{"formula": "CdGa4As4Se", "sg": "R3m", "xc": "PBE+D3(BJ)", "remark": "doubtful: it includes the strain energy of another functional's geometry", "formation energy per atom [eV per atom]": -0.34}
{"formula": "In5P3Sb2", "sg": "R3m", "case": "(11-20) surface, 8.7 Å film", "xc": "PBE0", "ionization potential [eV]": 5.58}
{"formula": "Hf2ZrTaSi8", "sg": "C222", "xc": "RPBE", "calculated E_g [eV]": 0.00}
{"formula": "SrAuSi3", "sg": "I4mm", "case": "Pd substitutional on Au (PdAu), 1/5 substitution", "xc": "DFT-PBE", "DOS within ~0.4 eV of E_F [states/eV per atom]": 0.310}